Simulation summary

rVV10 gives an I dopant on a S site (site 2 of 3) in ordered ReS₁.₅Te₀.₅ (P1̄) (1 of 18 replaced) a substitution energy of 2.17 eV.

DFT-r2SCAN predicts that an In dopant on a vanadium site in Y₂VO₅ (C2/c) (1 of 4 replaced) has a substitution energy of 3.00 eV.

SevenNet-l3i5+D3(BJ) (machine-learned potential) predicts that Br substituting for F (site 1 of 2) in AgTaF6 (P42/mcm) (1 in 24) has a substitution energy of 2.50 eV.

DFT-HSE06 gives a Sc dopant on a Zr site in Zr₃TiWSi₃ (P6̄c2) (1 of 12 replaced) a substitution energy of -0.03 eV.

DFT-r2SCAN predicts that Zn substituting for Mg in Mg3Rh3Ge (R-3m) (1 in 12) has a substitution energy of 0.12 eV.

r²SCAN+D3(BJ) gives a Sn dopant on a Zr site in ZrGe₂O₆ (C2/c) (1 of 4 replaced) a substitution energy of 5.78 eV.

MACE-MPA-0 (machine-learned potential) gives a Zn dopant on a Cu site (site 1 of 2) in PdNi₄Cu₃ (P2/c) (1 of 12 replaced) a substitution energy of -0.61 eV.

DFT (LDA) predicts that a B dopant on a N site (site 1 of 2) in IrN₂ (P2₁/c) (1 of 24 replaced) (remark: doubtful: it includes the strain energy of another functional's geometry) has a substitution energy of 0.76 eV.

DFT-HSE06 predicts that Ta substituting for Hf in Hf2GaN (R-3m) (1 in 14) (remark: doubtful: it includes the strain energy of another functional's geometry) has a substitution energy of 1.08 eV.

DFT-HSE06 gives an Ag dopant on a Mg site in MgLaCuZn (F4̄3m) (1 of 8 replaced) a substitution energy of 0.42 eV.

rVV10 predicts that a Mg dopant on a Sb site (site 1 of 2) in trigonal GeSb₄Te₇ (1 of 16 replaced) has a substitution energy of -1.10 eV.

r²SCAN+rVV10 gives an Au dopant on a Ni site in Hf₄NiSi (I422) (1 of 4 replaced) a substitution energy of 0.01 eV.